Calculated properties

| crystal | symmetry | system | experimental value | theory | remark | result |
|---|---|---|---|---|---|---|
| monoclinic Ba₂Zn₂Ge | C2/c, monoclinic | constrained to the Ba₂Zn₂Sn lattice | - | GGA-PBEsol | doubtful | density of states within about 0.2 eV of the Fermi energy 0.672 states/eV per atom |
| SrBi2TiO6 | R3 | - | - | SevenNet-0 (machine-learned potential) | - | ΔH_f -2.13 eV/atom |
| monoclinic PtAg₂Sn₄ | C2/m, monoclinic | - | - | vdW-DF-cx | - | density of states within about 0.2 eV of the Fermi energy 0.331 states/eV per atom |
| tetragonal CaAuBi | P4/nmm, tetragonal | - | - | GGA-PBEsol | - | density of states within about 0.2 eV of the Fermi energy 0.266 states/eV per atom; Hill-averaged shear modulus G_H 11.24 GPa; Young's modulus (Voigt–Reuss–Hill average) 30.98 GPa; second-order elastic constant C11 68.40 GPa; second-order elastic constant C12 11.08 GPa; second-order elastic constant C13 40.57 GPa |
| Gd2NiAl4Si2 | I4/mmm | - | - | MACE-MPA-0 (machine-learned potential) | - | second-order elastic constant C44 52.45 GPa; Poisson's ratio (Hill) 0.246; longitudinal wave speed c_L in a polycrystal 5.640 km/s; transverse elastic wave velocity in the polycrystal 3.272 km/s; elastic Debye temperature θ_D 409.7 K |
| tetragonal Sr₂HfNiO₆ | P4/mmm, tetragonal | under biaxial strain of -1.5% in the (110) plane | - | r²SCAN | - | net spin moment 0.00 μ_B/atom |
| trigonal La₆Mn₂InGaS₁₄ | P3, trigonal | (0001)-layered antiferromagnetic order | - | r2SCAN+rVV10 | - | maximum spin magnetic moment on a single atom 4.354 μB; energy relative to the FM-initialized state -88.94 meV per Mn atom |
| monoclinic RuAgCu₂ | P2/m, monoclinic | - | - | GGA-PBEsol | - | ΔH_f 0.33 eV/atom |
| V4N3 | R-3m | on the lattice of Ti4N3 | - | r²SCAN | - | mean NN distance 2.049 Å; mean first-shell distance at the V site 2.088 Å |
| weberite-type La₃NbO₇ | Pnma, orthorhombic | - | La3NbO7 (phase not stated): band gap 3.9 eV (powder) | HSE12 | - | calculated E_g 4.94 eV |
| tetragonal RaCr₂Bi₂ | I4/mmm, tetragonal | under an applied pressure of 2 GPa | - | GGA-PBEsol | - | calculated E_g 0.00 eV |
| tetragonal GdCoGe₃ | I4mm, tetragonal | - | - | GGA-PBEsol | - | volume 17.3 A^3/atom |